Calculated properties

hybrid DFT (HSE06) predicts that the silver zinc indium selenide AgZnInSe3 (space group No. 8) has a hole Fermi surface complexity factor (HSE06) of 4.4, a minimum effective mass of holes over all directions at the HSE06 level of 0.23 m₀, a minimum vertical separation between the two highest valence bands near the VBM (HSE06) of 0.35 eV, an assured p-type complexity factor at the HSE06 level of 3.2 and an assured hole density-of-states effective mass (HSE06) of 1.14 m₀.
hybrid DFT (HSE06) gives the yttrium indium sulfide YInS3 (space group No. 11) a hole Fermi surface complexity factor (HSE06) of 1.7, a minimum effective mass of holes over all directions at the HSE06 level of 0.82 m₀, a mh* in the heaviest direction (HSE06) of 2.36 m₀, a minimum vertical separation between the two highest valence bands near the VBM (HSE06) of 0.09 eV, an assured p-type complexity factor at the HSE06 level of 1.1 and an assured hole density-of-states effective mass (HSE06) of 1.44 m₀.
hybrid DFT (HSE06) gives CoPSe (space group No. 61) a hole Fermi surface complexity factor (HSE06) of 4.0, a minimum effective mass of holes over all directions at the HSE06 level of 0.35 m₀, a mh* in the heaviest direction (HSE06) of 0.71 m₀, a minimum vertical separation between the two highest valence bands near the VBM (HSE06) of 0.10 eV, an assured p-type complexity factor at the HSE06 level of 4.0 and an assured hole density-of-states effective mass (HSE06) of 1.14 m₀.
hybrid DFT (HSE06) gives chalcopyrite LiGaTe2 a hole Fermi surface complexity factor (HSE06) of 0.8, a minimum effective mass of holes over all directions at the HSE06 level of 0.38 m₀, a mh* in the heaviest direction (HSE06) of 0.64 m₀, a minimum vertical separation between the two highest valence bands near the VBM (HSE06) of 0.12 eV, an assured p-type complexity factor at the HSE06 level of 0.8 and an assured hole density-of-states effective mass (HSE06) of 0.46 m₀.
hybrid DFT (HSE06) gives BiIrS (space group P213) a hole Fermi surface complexity factor (HSE06) of 5.9, a minimum effective mass of holes over all directions at the HSE06 level of 0.40 m₀, a mh* in the heaviest direction (HSE06) of 0.40 m₀, a minimum vertical separation between the two highest valence bands near the VBM (HSE06) of 0.27 eV, an assured p-type complexity factor at the HSE06 level of 5.9 and an assured hole density-of-states effective mass (HSE06) of 1.30 m₀.
hybrid DFT (HSE06) predicts that AgGa2AsSe2 (space group I-4m2) has a hole Fermi surface complexity factor (HSE06) of 1.0, a minimum effective mass of holes over all directions at the HSE06 level of 0.33 m₀, a mh* in the heaviest direction (HSE06) of 0.74 m₀, a minimum vertical separation between the two highest valence bands near the VBM (HSE06) of 0.13 eV, an assured p-type complexity factor at the HSE06 level of 1.0 and an assured hole density-of-states effective mass (HSE06) of 0.41 m₀.
hybrid DFT (HSE06) predicts that α-AgSbS2 (space group No. 15) has a hole Fermi surface complexity factor (HSE06) of 3.1, a minimum effective mass of holes over all directions at the HSE06 level of 0.93 m₀, a mh* in the heaviest direction (HSE06) of 1.83 m₀, a minimum vertical separation between the two highest valence bands near the VBM (HSE06) of 0.13 eV, an assured p-type complexity factor at the HSE06 level of 2.4 and an assured hole density-of-states effective mass (HSE06) of 1.60 m₀.
hybrid DFT (HSE06) predicts that Cd2OSe (space group No. 122) has a hole Fermi surface complexity factor (HSE06) of 2.1, a minimum effective mass of holes over all directions at the HSE06 level of 0.49 m₀, a mh* in the heaviest direction (HSE06) of 3.59 m₀, a minimum vertical separation between the two highest valence bands near the VBM (HSE06) of 0.27 eV, an assured p-type complexity factor at the HSE06 level of 2.1 and an assured hole density-of-states effective mass (HSE06) of 1.68 m₀.
hybrid DFT (HSE06) gives the yttrium indium sulfide YIn3S6 (space group No. 11) a hole Fermi surface complexity factor (HSE06) of 2.5, a minimum effective mass of holes over all directions at the HSE06 level of 0.90 m₀, a mh* in the heaviest direction (HSE06) of 5.77 m₀, a minimum vertical separation between the two highest valence bands near the VBM (HSE06) of 0.22 eV, an assured p-type complexity factor at the HSE06 level of 2.5 and an assured hole density-of-states effective mass (HSE06) of 2.58 m₀.
hybrid DFT (HSE06) predicts that In2GeS4 (space group No. 12) has a hole Fermi surface complexity factor (HSE06) of 4.9, a minimum effective mass of holes over all directions at the HSE06 level of 0.29 m₀, a mh* in the heaviest direction (HSE06) of 2.63 m₀, a minimum vertical separation between the two highest valence bands near the VBM (HSE06) of 1.17 eV, an assured p-type complexity factor at the HSE06 level of 1.9 and an assured hole density-of-states effective mass (HSE06) of 0.73 m₀.
hybrid DFT (HSE06) gives Zn2Si2AsP3 (space group C2) a hole Fermi surface complexity factor (HSE06) of 1.1, a minimum effective mass of holes over all directions at the HSE06 level of 0.27 m₀, a mh* in the heaviest direction (HSE06) of 0.78 m₀, a minimum vertical separation between the two highest valence bands near the VBM (HSE06) of 0.06 eV, an assured p-type complexity factor at the HSE06 level of 1.1 and an assured hole density-of-states effective mass (HSE06) of 0.46 m₀.
hybrid DFT (HSE06) predicts that CaCd3O4 (space group Cmmm) has a hole Fermi surface complexity factor (HSE06) of 5.0, a minimum effective mass of holes over all directions at the HSE06 level of 0.45 m₀, a mh* in the heaviest direction (HSE06) of 1.46 m₀, a minimum vertical separation between the two highest valence bands near the VBM (HSE06) of 0.10 eV, an assured p-type complexity factor at the HSE06 level of 2.1 and an assured hole density-of-states effective mass (HSE06) of 1.34 m₀.
hybrid DFT (HSE06) gives Ag2HgSnSe2S2 (space group No. 5) a hole Fermi surface complexity factor (HSE06) of 0.9, a minimum effective mass of holes over all directions at the HSE06 level of 0.80 m₀, a mh* in the heaviest direction (HSE06) of 0.93 m₀, a minimum vertical separation between the two highest valence bands near the VBM (HSE06) of 0.05 eV, an assured p-type complexity factor at the HSE06 level of 0.9 and an assured hole density-of-states effective mass (HSE06) of 0.81 m₀.
hybrid DFT (HSE06) gives BeCdSi2P4 (space group I-4) a hole Fermi surface complexity factor (HSE06) of 1.5, a minimum effective mass of holes over all directions at the HSE06 level of 0.53 m₀, a mh* in the heaviest direction (HSE06) of 0.53 m₀, a minimum vertical separation between the two highest valence bands near the VBM (HSE06) of 0.05 eV, an assured p-type complexity factor at the HSE06 level of 1.5 and an assured hole density-of-states effective mass (HSE06) of 0.69 m₀.
hybrid DFT (HSE06) gives BaCaTi2O6 (space group Pmm2) a hole Fermi surface complexity factor (HSE06) of 2.5, a minimum effective mass of holes over all directions at the HSE06 level of 0.95 m₀, a mh* in the heaviest direction (HSE06) of 41.06 m₀, a minimum vertical separation between the two highest valence bands near the VBM (HSE06) of 0.23 eV, an assured p-type complexity factor at the HSE06 level of 1.9 and an assured hole density-of-states effective mass (HSE06) of 1.99 m₀.
hybrid DFT (HSE06) gives the lithium nickel oxide Li2NiO3 (space group No. 12) a hole Fermi surface complexity factor (HSE06) of 3.7, a minimum effective mass of holes over all directions at the HSE06 level of 2.64 m₀, a mh* in the heaviest direction (HSE06) of 5.73 m₀, a minimum vertical separation between the two highest valence bands near the VBM (HSE06) of 0.02 eV, an assured p-type complexity factor at the HSE06 level of 2.4 and an assured hole density-of-states effective mass (HSE06) of 4.02 m₀.